{"compound": "clean Ru(0001) surface", "system": "reaction Ru(tmm)(CO)3 → Ru(tmm)(CO)3* (between the inhibitors; Ru(tmm)(CO)3 = tricarbonyl(trimethylenemethane)ruthenium) at a full inhibitor layer of pivalic acid (bound by tBuCOOH → C5H9O2* + ½ H2; 3.8 per nm²), less one molecule per cell,, surface cell area 1.57 nm²", "method": "r2SCAN+rVV10", "remark": "not checked against measurements; the inhibitors move aside, over an unknown barrier; the top may be a constrained point on the way into the layer", "transition-state energy (relative to the separated reactants) [eV]": 0.00, "activation barrier (from the adsorbed state) [eV]": 0.55}
{"compound": "amorphous Si3N4 surface with 4.3 NH2 nm⁻² and 4.3 NH nm⁻²", "system": "reaction N-H* + Ru(EtCp)2 → N-Ru(EtCp)* + EtCpH (Ru(EtCp)2 = bis(ethylcyclopentadienyl)ruthenium) at a full inhibitor layer of 1,2,4-triazole (bound by triazole + NH2* → C2H2N3* + NH3; 3.4 per nm²), less one molecule per cell,, surface cell area 1.16 nm²", "method": "rev-vdW-DF2//r2SCAN+rVV10", "remark": "not checked against measurements; its edge-sharing tetrahedra may be unusually reactive; one patch of a glass that a learned potential made; the slab has a lower form", "transition-state energy (relative to the separated reactants) [eV]": 2.12, "activation barrier (from the adsorbed state) [eV]": 3.09, "shift of the transition-state energy by the inhibitor (inhibited less uninhibited surface, each at its best site) [eV]": 0.50, "reaction energy (from the separated reactants to the adsorbed products) [eV]": 1.18, "reaction energy (from the separated reactants to the separated products) [eV]": 1.96}
{"compound": "amorphous SiO2 with 4.1 OH per 100 Å² of surface", "system": "reaction [C4H7O2]* + HfCl4 → Cl* + [C4H7O2]HfCl3 at a full inhibitor layer of butanoic acid (bound by nPrCOOH + OH* → C4H7O2* + H2O; 3.4 per nm²), less one molecule per cell,, surface cell area 1.45 nm²", "method": "optB88-vdW//r2SCAN+rVV10", "remark": "not checked against measurements; a higher saddle may lie on the way; an unconfirmed saddle; one patch of a glass that a learned potential made; the slab has a lower form", "transition-state energy (relative to the separated reactants) [eV]": 0.04, "activation barrier (from the adsorbed state) [eV]": 1.82}
{"compound": "bare W(110)", "system": "reaction Mo(CO)6 → Mo(CO)6* (between the inhibitors) at a full inhibitor layer of bis(dimethylamino)dimethylsilane (bound by SiMe2(NMe2)2 → SiC4H12N* + C2H6N*; 1.3 per nm²), 1.48 nm² cell", "method": "optB88-vdW//r2SCAN+rVV10", "remark": "not checked against measurements; the inhibitors move aside, over an unknown barrier; the top may be a constrained point on the way into the layer", "transition-state energy (relative to the separated reactants) [eV]": 0.04, "activation barrier (from the adsorbed state) [eV]": 0.59}